Simulation summary

TASK gives a Si dangling bond (backed by three N) with As in place of the Si near the interface of SiO2 on Si3N4 (2.0 Å into the amorphous Si3N4 from interface 1) (remark: one site in one model; a metastable level in HSE06; the defect moves or rebonds away from this site; the same calculation in HSE06 missed its lab check) a (-1/-2) charge transition level above the VBM of amorphous Si3N4 of 2.66 eV.